Computed values

Q: What does ωB97X-D3(BJ) give for the gas-phase abstraction Pt(CH3)2(cod) + F → Pt(CH2)(CH3)(cod) + HF (cod: 1,5-cyclooctadiene)?
A: The Hirshfeld charge q(Pt) in the first product is 0.35 e, the new F–H bond length in the second product is 0.93 angstrom, the Mayer bond order (MBO) of the newly formed F–H bond in the second product is 0.97 and the F Hirshfeld charge (product 2) is -0.22 e.

Task: estimate the r²SCAN result for an O atom (bonded to 1 Ga and 3 Zn; 3.77 Å from the defect) at an O vacancy (charge 0; the missing O was bonded to 4 Zn; nearest metals Zn at 1.6 Å, Zn at 1.7 Å, Zn at 1.9 Å, Zn at 2.4 Å and Zn at 3.1 Å) in amorphous Ga-Zn-O with Ga:Zn = 1:5 (remark: such values missed their lab check; a learned potential made the glass).
Answer: ¹⁷O quadrupole coupling C_Q (eQV_zz/h) -2.82 MHz and quadrupolar asymmetry 0.46

Task: estimate the ωB97M-V//ωB97X-D3(BJ) result for the gas-phase addition Nb((CH$_{3}$)$_{3}$CN)(N(CH$_{3}$)$_{2}$)3 + BCl$_{3}$ → Nb(BCl$_{2}$NC(CH$_{3}$)$_{3}$)(N(CH$_{3}$)$_{2}$)3Cl.
Answer: Eckart tunneling correction factor for the highest transition state at 100 °C 1, Eckart tunneling correction factor for the highest transition state at 200 °C 1, Eckart tunneling correction factor for the highest transition state at 300 °C 1 and Eckart tunneling correction factor for the highest transition state at 400 °C 1

Q: What does r2SCAN+rVV10 give for a 6-atom Nb cluster on bare θ-TaN(0001), ending in Ta (lowest form found, unreacted with the surface) (remark: this method missed its lab check; a larger cell may hold a lower, longer shape; the program warned about an electronic state; the slab's magnetism may be an artefact)?
A: The binding energy per atom relative to isolated adatoms (positive = bound) is 0.36 eV, the detachment energy of one atom to an isolated adatom is 0.47 eV, the formation energy per atom with respect to bulk metal is 0.26 eV, the binding energy per atom relative to free atoms (positive = bound) is 6.50 eV, the reaction energy for dissociation into adsorbed fragments of 4 and 2 atoms is 0.31 eV and the reaction energy for dissociation into adsorbed fragments of 3 and 3 atoms is 0.76 eV.